crystal  symmetry  theory  incompressibility [GPa]
Ca₃Ni₆Sb₄As₂  Immm  r2SCAN  85
Cu7As  P-6m2  r²SCAN+rVV10  153
Ag₄In₄WO₄(SeO₄)₇  Cm  r2SCAN  38
GdAl₂Si₂  P3̄m1  r2SCAN  81
Sn₅Se₆  R3̄m  r²SCAN+rVV10  41
Mg₁₆Hf₇NbO₃₂  C2/m  r2SCAN  144
TiAsTe  Immm  PBEsol  97
MgNi4O8  R3m  r²SCAN+U  146
HfZrCu₂Ga₂  P6̄m2  r2SCAN  136
KNbTeO₆  P3̄1c  r2SCAN  55
C₂H₄O₂N₂  P2₁/c  r²SCAN+rVV10  18
Ba3Al2Ge3  Cmcm  r2SCAN  33